Calculated properties

Ta2Si(101)/AlGaN2(110) [wurtzite (10-10)] was studied in r²SCAN+rVV10 (remark: this method failed a lab check: work of separation), where its work of separation equals 2.49 J/m².